When wurtzite AlN with Ga on 4.17% of the cation sites and Gd on 4.17% of the cation sites (stress-free, one quasi-random Al44Ga2Gd2N48 cell) is calculated with DFT-r2SCAN, the basal-plane static dielectric constant at fixed strain is 8.27 and the static dielectric constant along c at fixed strain is 9.72. We ran DFT-r2SCAN on wurtzite-type AlN with strontium substituted on 12.5% and hafnium on 12.5% of the cation sites (stress-free, one quasi-random Al36Sr6Hf6N48 cell) and found that its basal-plane static dielectric constant at fixed strain is 9.90 and its static dielectric constant along c at fixed strain is 11.70. We ran DFT-HSE06 on wurtzite-type GaN with lithium substituted on 8.33% and titanium on 16.7% of the cation sites (stress-free, one quasi-random Ga36Ti8Li4N48 cell) (remark: not checked against measurements) and found that its basal-plane static dielectric constant at fixed strain is 10.75 and its static dielectric constant along c at fixed strain is 12.18.